DFT results

Task: estimate the r²SCAN result for an isolated sheet of ordered W$_{0.5}$Mo$_{0.5}$S$_{1.5}$Se$_{0.5}$ (remark: doubtful).
Answer: ionization potential 5.64 eV